Calculated properties

When a Feᵢ center in alpha-Al₂O₃ (charge +1, spin 3/2, about Ci symmetry, nucleus: Al with 6 O at 1.83 to 2.03 Å, 2.82 Å from the atom with the most spin, mean of 2 alike) is calculated with HSE (remark: the isotropic part lacks core polarization), the ²⁷Al principal hyperfine constant Aii (smallest in magnitude) is -0.54 MHz, the intermediate-magnitude principal component of A(²⁷Al) is -0.61 MHz and the largest-magnitude principal component of A(²⁷Al) is 1.88 MHz.
When a nearest-neighbor Hᵢ–O(N) pair in wurtzite AlN (charge +1, spin 1/2, about Cs symmetry, nucleus: Al with 4 N at 1.88 to 1.90 Å, 3.96 Å from the atom with the most spin, mean of 2 alike) is calculated with HSE (remark: this charge is never the stable one; the isotropic part lacks core polarization), the ²⁷Al principal hyperfine constant Aii (smallest in magnitude) is 23.8 MHz, the intermediate-magnitude principal component of A(²⁷Al) is 23.9 MHz and the largest-magnitude principal component of A(²⁷Al) is 33.3 MHz.